Simulation summary

Within DFT-r2SCAN, the Mg-Zr-Rh compound Mg2Zr3Rh3 in P63/mcm is found to have a width of the energy range where the principal components of Re ε differ in sign of 0.00 eV and a mean imaginary part of the interband dielectric function from 800 to 2500 nm of 44.
the Sc-Ir-Zn compound Sc3Ir2Zn in Cmmm was studied in DFT-r2SCAN, where its width of the energy range where the principal components of Re ε differ in sign equals 0.00 eV and its mean imaginary part of the interband dielectric function from 800 to 2500 nm equals 33.
the Na-Au-Ga compound Na6Au2Ga in R-3m was studied in DFT-r2SCAN, where its width of the energy range where the principal components of Re ε differ in sign equals 0.00 eV and its mean imaginary part of the interband dielectric function from 800 to 2500 nm equals 28.
Within DFT-r2SCAN, the Nb-Ir-Ga compound Nb14IrGa in Cmmm is found to have a width of the energy range where the principal components of Re ε differ in sign of 0.00 eV and a mean imaginary part of the interband dielectric function from 800 to 2500 nm of 65.
the Au-In-Ga compound AuInGa in P4/nmm was studied in DFT-r2SCAN, where its width of the energy range where the principal components of Re ε differ in sign equals 0.00 eV and its mean imaginary part of the interband dielectric function from 800 to 2500 nm equals 40.
the Sr-Pt-Cu-Ga compound Sr2PtCu3Ga4 in P-4m2 was studied in DFT-r2SCAN, where its width of the energy range where the principal components of Re ε differ in sign equals 0.00 eV and its mean imaginary part of the interband dielectric function from 800 to 2500 nm equals 42.
Within DFT-r2SCAN, Sr2Ag2In in C2/c is found to have a width of the energy range where the principal components of Re ε differ in sign of 0.00 eV and a mean imaginary part of the interband dielectric function from 800 to 2500 nm of 40.
CaPdZn in C2/m was studied in DFT-r2SCAN, where its width of the energy range where the principal components of Re ε differ in sign equals 0.00 eV and its mean imaginary part of the interband dielectric function from 800 to 2500 nm equals 30.
the Nb-Ag-Au compound NbAgAu in P4/nmm was studied in DFT-r2SCAN, where its width of the energy range where the principal components of Re ε differ in sign equals 0.00 eV and its mean imaginary part of the interband dielectric function from 800 to 2500 nm equals 53.
the Ca-Bi compound CaBi3 in Cmcm was studied in r2SCAN+rVV10, where its width of the energy range where the principal components of Re ε differ in sign equals 0.00 eV and its mean imaginary part of the interband dielectric function from 800 to 2500 nm equals 48.
the Ba-Sn-Bi compound Ba3Sn9Bi2 in Immm was studied in DFT-r2SCAN, where its width of the energy range where the principal components of Re ε differ in sign equals 0.00 eV and its mean imaginary part of the interband dielectric function from 800 to 2500 nm equals 42.
Y4SbAs2Se in P2/m was studied in r2SCAN+rVV10, where its width of the energy range where the principal components of Re ε differ in sign equals 0.00 eV and its mean imaginary part of the interband dielectric function from 800 to 2500 nm equals 1.5.
Within DFT-r2SCAN, the Ba-Mg-Au-Al compound Ba2MgAu4Al3 in P-4m2 is found to have a width of the energy range where the principal components of Re ε differ in sign of 0.00 eV and a mean imaginary part of the interband dielectric function from 800 to 2500 nm of 38.
Within DFT-r2SCAN, CaPd6Sn in P-6m2 is found to have a width of the energy range where the principal components of Re ε differ in sign of 0.00 eV and a mean imaginary part of the interband dielectric function from 800 to 2500 nm of 44.
Within DFT-r2SCAN, the Ca-Mg-Zn compound Ca3Mg7Zn2 in R-3m is found to have a width of the energy range where the principal components of Re ε differ in sign of 0.00 eV and a mean imaginary part of the interband dielectric function from 800 to 2500 nm of 46.
Within DFT-r2SCAN, yttrium iridium phosphide (YIrP) in P63/mmc is found to have a width of the energy range where the principal components of Re ε differ in sign of 0.12 eV and a mean imaginary part of the interband dielectric function from 800 to 2500 nm of 19.
Within DFT-r2SCAN, strontium scandium platinum silicide (Sr2ScPt4Si3) in P-4m2 is found to have a width of the energy range where the principal components of Re ε differ in sign of 0.00 eV and a mean imaginary part of the interband dielectric function from 800 to 2500 nm of 35.
nickel tin antimonide (Ni12Sn3Sb) in P4/mmm was studied in DFT-r2SCAN, where its width of the energy range where the principal components of Re ε differ in sign equals 0.00 eV and its mean imaginary part of the interband dielectric function from 800 to 2500 nm equals 60.
Within DFT-r2SCAN, the Au-Zn-Ga compound Au3ZnGa in P21/m is found to have a width of the energy range where the principal components of Re ε differ in sign of 0.00 eV and a mean imaginary part of the interband dielectric function from 800 to 2500 nm of 56.
Within DFT-r2SCAN, Ca4Mg3Cu in P4/mmm is found to have a width of the energy range where the principal components of Re ε differ in sign of 0.00 eV and a mean imaginary part of the interband dielectric function from 800 to 2500 nm of 10.
Within DFT-r2SCAN, ScMg2 in I4/mmm is found to have a width of the energy range where the principal components of Re ε differ in sign of 0.00 eV and a mean imaginary part of the interband dielectric function from 800 to 2500 nm of 31.
the Ca-In compound Ca5In6 in Immm was studied in DFT-r2SCAN, where its width of the energy range where the principal components of Re ε differ in sign equals 0.00 eV and its mean imaginary part of the interband dielectric function from 800 to 2500 nm equals 29.
La3YS4 in C2/m was studied in DFT-r2SCAN, where its width of the energy range where the principal components of Re ε differ in sign equals 0.00 eV and its mean imaginary part of the interband dielectric function from 800 to 2500 nm equals 5.5.
Within DFT-r2SCAN, ScAg3Zn8 in P3m1 is found to have a width of the energy range where the principal components of Re ε differ in sign of 0.00 eV and a mean imaginary part of the interband dielectric function from 800 to 2500 nm of 53.
calcium palladium antimonide (CaPd2Sb2) in I4/mmm was studied in DFT-r2SCAN, where its width of the energy range where the principal components of Re ε differ in sign equals 0.00 eV and its mean imaginary part of the interband dielectric function from 800 to 2500 nm equals 14.
BaYMg2Au4 in R-3m was studied in DFT-r2SCAN, where its width of the energy range where the principal components of Re ε differ in sign equals 0.00 eV and its mean imaginary part of the interband dielectric function from 800 to 2500 nm equals 31.
the Sr-La-In compound SrLa4In5 in P4/mmm was studied in DFT-r2SCAN, where its width of the energy range where the principal components of Re ε differ in sign equals 0.00 eV and its mean imaginary part of the interband dielectric function from 800 to 2500 nm equals 36.
BaAg3Sn in Imma was studied in DFT-r2SCAN, where its width of the energy range where the principal components of Re ε differ in sign equals 0.00 eV and its mean imaginary part of the interband dielectric function from 800 to 2500 nm equals 30.
Ni9Ge2Sb in P4/mmm was studied in DFT-r2SCAN, where its width of the energy range where the principal components of Re ε differ in sign equals 0.00 eV and its mean imaginary part of the interband dielectric function from 800 to 2500 nm equals 50.
Within DFT-r2SCAN, ScZrCSe in P63mc is found to have a width of the energy range where the principal components of Re ε differ in sign of 0.63 eV and a mean imaginary part of the interband dielectric function from 800 to 2500 nm of 2.5.
Within DFT-r2SCAN, Sr2Pd3ZnGe4 in P-4m2 is found to have a width of the energy range where the principal components of Re ε differ in sign of 0.00 eV and a mean imaginary part of the interband dielectric function from 800 to 2500 nm of 30.
Within DFT-r2SCAN, calcium platinum germanide (CaPt5Ge2) in Immm is found to have a width of the energy range where the principal components of Re ε differ in sign of 0.00 eV and a mean imaginary part of the interband dielectric function from 800 to 2500 nm of 36.